Computed values

Task: estimate the DFT-PBEsol result for a substitutional F impurity at the O site (F_O) (site 3 of 3) in monoclinic NaFeSe2O8 in C2/m, No. 12 (1 out of 24).
Answer: total magnetic moment per cell 14 μB and largest local spin magnetic moment μ_spin 3.734 μB